Calculated properties

[LAK on r2SCAN geometries] amorphous indium-zinc oxide (1:2 In:Zn), Zn atom (bonded to 5 O; 3.06 Å from the defect) at interstitial H (charge -1; as H on metal; nearest metals Zn at 1.6 Å, In at 2.2 Å, Zn at 2.4 Å, Zn at 3.1 Å and In at 3.3 Å) (remark: such values missed their lab check; a learned potential made the glass; usually not the lowest form at this charge): quadrupole coupling C_Q of ⁶⁷Zn = 17.0 MHz
[DFT-r2SCAN] magnesium atom replacing rhodium at the Σ3 [1-10](111) symmetric tilt grain boundary in RhAl of CsCl type, most stable site, one solute atom per 0.61 nm²: shortest Mg-Rh distance from the solute = 2.59 Å, shortest Mg-Al distance from the solute = 2.68 Å, Voronoi volume of the Mg solute = 15.6 Å³
[DFT-HSE06] InGaZnO4 [P2/m], Tc on Ga's site, Ga and Zn ordered in rows, charge +1, spin 3/2, about Cs symmetry, nucleus: Ga with 5 O at 1.86 to 2.21 Å, 3.41 Å from the atom with the most spin, mean of 2 alike (remark: the isotropic part lacks core polarization): principal ⁶⁹Ga hyperfine value (smallest in size) = 39.0 MHz, principal ⁶⁹Ga hyperfine value (middle in size) = 39.4 MHz, principal ⁶⁹Ga hyperfine value (largest in size) = 44.6 MHz
[HSE06-D3(BJ)//r2SCAN+rVV10] 2×1-reconstructed Si0.5Ge0.5(100) surface, one Cl per dimer atom, etch step (*Ge)2(*GeCl)SiCl + Cl(g) → (*Ge)(*GeCl)SiCl2 + *Ge• (Cl• breaking the Si-Ge back bond, from the Si side), at a site where one Si atom starts bonded to Cl at 2.04, Ge at 2.38, Ge at 2.39, Ge at 2.46 Å, 1.22 nm² cell (remark: not checked against measurements; a structure isn't fully relaxed; its electronic state is in doubt; one random arrangement of the alloy; without the halogen atom's spin-orbit coupling): reaction energy (from the separated reactants to the product) = -1.53 eV
[r2SCAN+rVV10] Na2Si2O5 (amorphous), reaction Na-O + H2 → Na-H + H-O of one molecule with one Na-O bond, at one 2.34 Å bond picked for a low transition state and for a low product, with the attacked Na bonded to 4 O, and the leaving O to 1 Si and 3 Na at angles of 101°, 104° and 135° to the bond, before the molecule comes (remark: a learned potential made the glass): Bader charge of the attacked Na = 0.89 e, Bader charge of the leaving O = -1.63 e
[r2SCAN ΔSCF] amorphous indium-gallium oxide (1:1 In:Ga), In atom (neighbours O at 2.03, 2.14, 2.17, 2.21 and 2.61 Å; H at 1.85 Å; nearest metal In at 3.20 Å; 1.85 Å from the defect) at an O vacancy holding two H (charge 0; as two H on metals; the missing O was bonded to 3 Ga; nearest metals Ga at 1.6 Å, Ga at 2.1 Å, Ga at 2.4 Å, In at 3.3 Å and Ga at 3.4 Å) (remark: not checked against measurements; a learned potential made the glass; includes a lasting rearrangement of the glass): core-level In 3d binding-energy shift (relative to its element's mean in the defect-free film) = -0.32 eV
[r2SCAN ΔSCF] amorphous In-Ga-Zn oxide (In:Ga:Zn = 3:1:1), In atom (with a share of the trapped electrons; neighbours O at 2.06, 2.20, 2.27 and 2.40 Å; nearest metal Zn at 2.57 Å; 1.93 Å from the defect) at an O vacancy (charge 0; the missing O was bonded to 2 In and 2 Zn; nearest metals Zn at 1.5 Å, In at 1.9 Å, In at 2.3 Å, Zn at 2.3 Å and Zn at 3.5 Å) (remark: not checked against measurements; a learned potential made the glass; it may ionize in a larger cell): core-level In 3d binding-energy shift (relative to its element's mean in the defect-free film) = -0.44 eV
[harmonic transition-state theory on r2SCAN+rVV10//rev-vdW-DF2] loss of one H atom from adsorbed HCOOH to the Mo(321) surface, leaving COOH* and H*, at a fluorine precoverage of 10.8 atoms per nm², 1.11 nm² cell (remark: the same calculation in rev-vdW-DF2 missed its lab check on clean surfaces' barriers; any barrier to entering the layer is left out): log10 of the reaction probability per collision from the gas (300 °C, if the layer doesn't block it) = -2.5
[PBEsol on HSE06 geometries] ferroelectric orthorhombic hafnium(IV) oxide, Ti–Si defect pair (Ti_Hf–Si_Hf), charge -3, spin 3/2, about C1 symmetry, nucleus: O with 1 Si at 1.70 Å and 2 Hf at 2.09 to 2.23 Å, 3.18 Å from the atom with the most spin (remark: a state with opposed spins is lower; the ground state is unsure; the electron may be partly the host's own; the sign means little, as η is near 1): quadrupole coupling eQVzz/h of ¹⁷O = 3.28 MHz
[HSE06 at r2SCAN's lattice] α-Al2O3 [R-3c], C on O's site next to Si on Al's site, charge +1, C1 symmetry: mean distance from Si to 3 O neighbours (for the defect's Si) = 1.783 Å, bond length C-Si (at the defect) = 1.828 Å
[r2SCAN+rVV10] bare Ta(110), surface Ta atom (bonded to 9 Ta, and to O and N of the adsorbate; 0.2 Å above the adsorbate-free surface's top heavy atom) beside reacted NO (split into N (on Ta) and O (on Ta)), coverage 0.81 per nm² (remark: other products may be lower): shortest bond length Ta-Ta = 2.76 Å, longest bond length Ta-Ta = 3.38 Å, bond length Ta-O (to the adsorbate) = 1.99 Å, bond length Ta-N (to the adsorbate) = 2.01 Å
[PBEsol on HSE06 geometries] a-ZrO2-coated a-SiO2, O vacancy (charge +2; 0.3 Å into the amorphous ZrO2 from the interface; nearest its centre are O at 1.5 Å, Zr at 2.0 Å and Si at 2.1 Å) in a stack (remark: atoms' shifts narrowly missed their lab check; one small model of the interface; includes a wider rearrangement of the stack; atoms move off their sites): initial-state O 1s binding-energy shift caused by the defect (one atom 2.9 Å from the defect's centre) = 0.56 eV, initial-state O 1s binding-energy shift caused by the defect (one atom 3.0 Å from the defect's centre) = 0.34 eV, initial-state O 1s binding-energy shift caused by the defect (one atom 3.2 Å from the defect's centre, the lower in value of 2 sorts there) = 0.35 eV, initial-state O 1s binding-energy shift caused by the defect (one atom 3.2 Å from the defect's centre, the higher in value of 2 sorts there) = 0.47 eV, initial-state Si 2p binding-energy shift caused by the defect (one atom 3.2 Å from the defect's centre) = 1.80 eV, initial-state Zr 3d binding-energy shift caused by the defect (one atom 3.4 Å from the defect's centre) = 0.26 eV
[transition-state theory on rev-vdW-DF2//r2SCAN+rVV10] α-cristobalite SiO2(101) with a single-silanol density of 4.9 nm⁻², reaction O-H* + B(OiPr)3 → O-B(OiPr)2* + iPrOH (first ligand exchange), 1.63 nm² cell (remark: r2SCAN+rVV10 missed its lab check on barriers): log10 of the rate constant of crossing the barrier in s⁻¹ (from the adsorbed state, 100 °C) = 2.3, log10 of the rate constant of crossing the barrier in s⁻¹ (from the adsorbed state, 200 °C) = 4.3, log10 of the rate constant of crossing the barrier in s⁻¹ (from the adsorbed state, 300 °C) = 5.6, log10 of the rate constant of crossing the barrier in s⁻¹ (from the adsorbed state, 400 °C) = 6.5
[RPBE on rescaled rev-vdW-DF2 geometries] Co substituting for one Ru atom at a depth of 2.3 Å in Ru(10-11) (remark: the same calculation in rev-vdW-DF2 missed its lab check on pure metals; its moment differs between functionals, so its structure may too; a lower magnetic state may have been missed; reference state: a lower magnetic state may have been missed): segregation energy (from the like site 4.4 Å deep, negative if this site is favored) = 0.07 eV
[RPBE//rev-vdW-DF2] the reaction Hf(CH3O)(MeCp)2(CH3)(NH3)* → Hf(CH3O)(MeCp)2(CH3)(NH2)* + H* on Hf/N-terminated HfN(100) (remark: this method puts whole depositions too far uphill): reaction energy (each species adsorbed separately) = -1.22 eV
[HSE06 on r2SCAN+rVV10 geometries] cadmium-doped wurtzite ZnO (8.33% of cation sites), (0001) film at 0% biaxial strain, one quasi-random Zn44Cd4O48 cell (remark: this method missed its lab check): computed band gap (counting any defect levels) = 2.4 eV
[r2SCAN on r2SCAN+rVV10 geometries] clean (-111) face of ZrO2 in the monoclinic phase, surface Zr atom (bonded to 6 O, and to Cl of the adsorbate; 1.3 Å below the adsorbate-free surface's top heavy atom; one of 4 alike) beside reacted GeCl4 (split into Cl3Ge (on O and Zr) and Cl (on Zr)), coverage 0.75 per nm² (remark: other products may be lower): Bader charge of Zr (ground state) = 2.63 e, Bader charge of Zr (with the core hole, counting its charge) = 2.65 e, range of the initial-state Zr 3d5/2 shifts over the like atoms (highest less lowest) = 0.34 eV
[DFT-HSE06] rutile GeO2 [P42/mnm], Tc on Ge's site, charge 0, spin 3/2, about D2h symmetry, nucleus: O with 2 Ge at 1.86 to 1.89 Å and 1 Tc at 1.97 Å, 1.97 Å from the atom with the most spin, mean of 4 alike: principal ¹⁷O hyperfine value (smallest in size) = 2.13 MHz, principal ¹⁷O hyperfine value (middle in size) = 5.05 MHz, principal ¹⁷O hyperfine value (largest in size) = -7.08 MHz, core-polarization part of the isotropic ¹⁷O hyperfine coupling = 2.68 MHz
[r2SCAN+rVV10] B2H6/hydroxylated bixbyite In2O3(111), bridging OH density 3.4 nm⁻², coverage 0.56 per nm², intact (remark: not checked against measurements; at best metastable, as a reacted form is lower in r2SCAN+rVV10): adsorption energy (negative if bound) = -0.49 eV
[harmonic transition-state theory on RPBE//rev-vdW-DF2] bond scission in adsorbed SiCl3I yielding SiCl2I* + Cl* on the Si/Ti-terminated (131) plane of the C54 polymorph of TiSi2 (Miller indices for a < b < c) (remark: an adsorbate has partly split; it probably has a faster way to split; further bonds break past the saddle): log10 of the forward rate constant in s⁻¹ (200 °C) = 11.0, log10 of the forward rate constant in s⁻¹ (300 °C) = 11.3, log10 of the forward rate constant in s⁻¹ (400 °C) = 11.4
[DFT-PBEsol] rock-salt TaC [Fm-3m], S on Ta's site (remark: not checked against measurements): lowest principal value of the elastic dipole (positive if it expands the crystal) = -2.8 eV, middle principal value of the elastic dipole (positive if it expands the crystal) = -2.8 eV, highest principal value of the elastic dipole (positive if it expands the crystal) = -0.4 eV
[DFT-HSE06] V_Ge near the SiO2/Si0.5Ge0.5(001) interface with Si0.5Ge0.5 coherently strained to Si, 6.2 Å into the Si0.5Ge0.5 from interface 2, at a site bonded to 2 Ge + 2 Si (remark: one site in one model; not converged with the cell's size; this method missed its lab check): effective correlation energy U (charge 0) = 0.50 eV, effective correlation energy U (charge -1) = 0.25 eV
[ωB97M-V//ωB97X-D3(BJ)] gas-phase oxidative addition of Si2H6 to CoH(PF3)3 to form CoH(SiH3)2(PF3)3: Eckart tunneling factor at the highest transition state (100 °C) = 1, Eckart tunneling factor at the highest transition state (200 °C) = 1, Eckart tunneling factor at the highest transition state (300 °C) = 1, Eckart tunneling factor at the highest transition state (400 °C) = 1
[r2SCAN + Landauer transport] symmetric Σ7 (321)[-111] tilt grain boundary in NiAl (CsCl structure) decorated with Co on Ni sites, 3.26 solute atoms per nm² (remark: this method missed its lab check on pure metals' clean boundaries; what a magnetic solute adds depends strongly on the functional; the functionals differ on the solute's moment; may not be converged): specific resistance of one spin channel alone (spin up) = 1.47 fΩ m², specific resistance of one spin channel alone (spin down) = 2.74 fΩ m²
[harmonic transition-state theory on r2SCAN+rVV10//rev-vdW-DF2] reaction Ti(HN(CH3)2)(N(CH3)2)2CpN* → Ti(N(CH3)2)2CpN* + HN(CH3)2* on N/Ti-terminated TiN(100) (remark: the same calculation in rev-vdW-DF2 missed its lab check on barriers; only an estimate, as no saddle converged): log10 of the forward rate constant in s⁻¹ (200 °C) = 9.4, log10 of the forward rate constant in s⁻¹ (300 °C) = 9.9, log10 of the forward rate constant in s⁻¹ (400 °C) = 10.3, log10 of the backward rate constant in s⁻¹ (300 °C, per site at unit coverages) = -0.8
[r2SCAN+rVV10] Hf0.25Zr0.75O2:Mg (Pca2₁, 3.12% cation-site substitution, 1.56% of O sites vacant for charge balance), stress-free, one quasi-random Zr24Hf7MgO63 cell: mean static permittivity (at fixed strain) = 24.0, static permittivity along the long axis a (at fixed strain) = 20.5, static permittivity along b (at fixed strain) = 25.3, static permittivity along the polar axis c (at fixed strain) = 26.2
[PBE0-D3(BJ)//ωB97X-D3(BJ)] gas-phase dissociative electron attachment e⁻ + Ta(CH2SiMe3)Cl4 → Ta(CH2SiMe3)Cl3 + Cl⁻ (remark: not checked against measurements): thermochemical threshold energy at 0 K = 0.40 eV
[DFT-r2SCAN] amorphous indium-gallium oxide (1:5 In:Ga), Ga atom (bonded to 5 O at 1.82 to 2.26 Å), defect-free, quenched sample 7 (remark: such values missed their lab check; a learned potential made the glass): quadrupole coupling C_Q of ⁷¹Ga = 28.6 MHz, field-gradient asymmetry η = 0.24
[LAK on r2SCAN geometries] amorphous Ga-Zn oxide (Ga:Zn = 5:1), O atom (bonded to 3 Ga; 2.96 Å from the defect) at an O vacancy (charge +2; the missing O was bonded to 3 Ga; nearest metals Ga at 1.9 Å, Ga at 2.6 Å, Ga at 2.8 Å, Ga at 3.0 Å and Ga at 3.0 Å) (remark: such values missed their lab check; a learned potential made the glass; includes a lasting rearrangement of the glass): quadrupole coupling C_Q of ¹⁷O = 4.07 MHz
[DFT-HSE06] rutile (titanium(IV) oxide), vacant O site, net spin 0 μB at charge +2 and 1 μB at charge +1 (remark: depends on the cell's size; from an extrapolated curve; such barriers missed their lab check, and real ones can be far lower): classical capture barrier from the configuration-coordinate curves (electron capture at charge +2) = 0.07 eV, Marcus capture barrier (electron capture at charge +2) = 0.07 eV
[r2SCAN with half a core hole] amorphous In-Ga oxide (In:Ga = 3:1), O atom (neighbours In at 2.02 Å (which has 4 O), In at 2.10 Å (5 O), In at 2.12 Å (6 O); 3.16 Å from the defect) at an O vacancy (charge +2; the missing O was bonded to 2 In and 1 Ga; nearest metals Ga at 2.1 Å, In at 2.5 Å, In at 2.7 Å, In at 3.1 Å and In at 3.2 Å) (remark: such values missed their lab check; a learned potential made the glass): shift of the onset of the O K-edge absorption (relative to the same atom without the defect) = -0.55 eV, shift of the centroid of the O K-edge absorption (relative to the same atom without the defect) = 0.04 eV
[DFT-r2SCAN] rhombohedral lanthanum aluminium oxide [No. 167], Sr–Si defect pair (Sr_La–Si_Al), charge 0, atom: O with 1 Si at 1.81 Å, 1 Al at 2.00 Å, 3 La at 2.53 to 2.69 Å and 1 Sr at 2.86 Å, 1.8 Å from the defect: Bader charge of O (ground state) = -1.57 e, change in the Bader charge of O (from the perfect crystal) = -0.02 e